DFT results

r²SCAN run on CaMgNbN3 [C2] finished: V/N = 14.0 Å3/atom
HSEsol run on (1 0 0) NbSn2 surface [I4/mmm], 3.6 Å film (remark: doubtful: it includes the strain energy of another functional's geometry) finished: surface energy per unit area = 1.54 J m⁻²
PET-OMat-S (machine-learned potential) run on Ti2Ta2Ru3Cu [R3m], Ag substituting for Cu, 1 in 4 finished: energy of substitution = 0.93 eV
HISS run on (1 0 0) MgLaZnIn2 surface [I-4m2], 6.7 Å film finished: DOS near EF (about ±0.2 eV) = 0.483 states/eV per atom
PBEsol run on RbLiSnCl6 [P312], (11-20) surface, 13.0 Å film finished: computed electronic band gap = 1.44 eV
optB86b-vdW run on Ti6Ir7Al16 [Fm-3m], Mn_Ir (site 1 of 2), 1 in 7 (remark: doubtful: it includes the strain energy of another functional's geometry) finished: energy of substitution = 2.45 eV
MGGAC run on FeB-type TiSi [Pnma], Cd substituting for Si, 1 in 16 finished: DOS near EF (about ±0.4 eV) = 0.436 states/eV per atom
HLE17 run on LaCuIn2, (001)-oriented slab, about 11 Å thick (on the ordered crystal's own axes), with Cd for the outermost In finished: DOS near EF (about ±0.2 eV) = 1.313 states/eV per atom
SevenNet-0+D3(BJ) (machine-learned potential) run on SnPtS3Se [Cm] finished: G_VRH = 13.70 GPa, Hill Young's modulus EH = 36.19 GPa, Poisson's ratio νH in the Hill approximation = 0.321
r2SCAN+D3(BJ)-ATM run on (1 1 0) NaTaN2 surface [I-42d], 11.3 Å film finished: ionization energy = 3.93 eV
PBEsol run on HfTa2Nb2C5 [C2/m] finished: θD from the mean sound velocity = 644.0 K
HSE06 run on (1 0 1) YB2C2 surface [I4/mcm], 8.5 Å film finished: computed electronic band gap = 0.00 eV [expt.: bulk YB2C2 (phase not stated): band gap = 0 eV (a metal, no gap)]
HSE06 run on Cs2MnCl6 [Fm-3m], neutral Cl vacancy, 36-atom cell finished: computed largest energy gap near the Fermi level = 1.687 eV, computed highest occupied to lowest unoccupied eigenvalue gap = 1.687 eV, net spin magnetisation per cell = 13 Bohr magnetons, highest spin moment of any atom = 3.788 Bohr magnetons
LDA run on (0 1 0) Nb8Ir surface [Fmmm], 9.7 Å film finished: work function = 3.58 eV
HSE06 run on Al6As5Sb [C222], V_As^0 (site 2 of 3), 24-atom cell finished: computed largest energy gap near the Fermi level = 0.498 eV, computed highest occupied to lowest unoccupied eigenvalue gap = 0.000 eV
HSE06 run on InGa3AlN5 [Imm2], neutral In vacancy, 50-atom cell, from the pure elements (remark: doubtful: it includes the strain energy of another functional's geometry) finished: E_form = 5.76 eV
N12 run on AgBiSBr2 [Cmcm] finished: computed largest energy gap near the Fermi level = 0.653 eV, computed highest occupied to lowest unoccupied eigenvalue gap = 0.653 eV
HSE06 run on (1 1 0) Ba2CdAsBi surface [Cmc2_1], 18.3 Å film finished: surface energy per unit area = 0.60 J m⁻²
MACE-MPA-0 (machine-learned potential) run on ScCo2Zn [Cmcm] finished: formation energy from the elements = -0.19 eV per atom
PBEsol run on Cs2KMoF6 [Fm-3m], Ra_Cs, 1 in 6 (remark: doubtful: the cell isn't fully relaxed) finished: computed largest energy gap near the Fermi level = 1.071 eV, computed highest occupied to lowest unoccupied eigenvalue gap = 0.000 eV
HSE06 run on SrMgO2 [P3_121] finished: computed electronic band gap = 4.81 eV
rev-vdW-DF2 run on V2PdAuS4 [P-3m1], Ta substituting for V, 1 in 8 finished: DOS near EF (about ±0.4 eV) = 0.392 states/eV per atom
PBEsol run on SrPt4Ga2Al [R-3m], Ca_Sr, 1 in 4 finished: DOS near EF (about ±0.4 eV) = 0.363 states/eV per atom
PBEsol run on CoPd5As [P4/mmm], V_Co^0, 28-atom cell finished: DOS near EF (about ±0.4 eV) = 0.786 states/eV per atom, spin polarization near the Fermi level = -16.79 %, net spin magnetisation per cell = 3.089 Bohr magnetons, highest spin moment of any atom = 2.257 Bohr magnetons